DFT results

| Crystal | System | Theory | Remark | out-of-plane electric field E_z inside the film (negative if antiparallel to P) [MV/cm] |
|---|---|---|---|---|
| a shorted capacitor of polar (Pca21) Hf0.5Zr0.5O2 (111) between Ru(0001) electrodes | 6 cation planes thick, ordered alloy, hcp Ru strained to fit the film, abrupt single-domain model, polarization counted from cubic fluorite, with 1/4 O added for each outermost cation at its top interface, polarized toward the top interface | RPBE on r2SCAN+rVV10 geometries | not checked against measurements | 0.9 |
| MFM capacitor at V = 0 (film: Pca21 Hf0.5Zr0.5O2 (001), both electrodes: W (110)) | 8 cation planes thick, ordered alloy, bcc W strained to fit the film, single domain, polarization counted from cubic fluorite, with Si in place of all the outermost cations at its top interface, polarized away from the top interface | RPBE on r2SCAN+rVV10 geometries | not checked against measurements; an interface reacted | 1.7 |
| a shorted capacitor of tetragonal (P4mm) BaTiO3 (001) between RuO2-ended SrRuO3(001) electrodes | 17 cation planes thick, ending in BaO, at -3% biaxial strain, cubic perovskite SrRuO3 strained to fit the film, abrupt single-domain model | TASK on r2SCAN+rVV10 geometries | not checked against measurements; sensitive to the k-mesh; sensitive to spin; carriers spilled into the film in r2SCAN+rVV10, so barriers and fields reflect a pinned band edge, not the interface | -4.7 |
| MFM capacitor at 0 V (ferroelectric: Pca21 Hf0.5Zr0.5O2 (001), both electrodes: Mo (001)) | 8 cation planes thick, ordered alloy, bcc Mo strained to fit the film, abrupt single-domain model, polarization counted from cubic fluorite | LDA on r2SCAN+rVV10 geometries | not checked against measurements; the electrode is strained by up to 5.6% | 1.4 |